Simulation summary

- BrFRb in I4/mmm: TM mean electron mass 1.06 m_e
- CaO3Te in P2_1/c, fixed SrTeO3 cell: DFT (r2SCAN) mean electron mass 1.69 m_e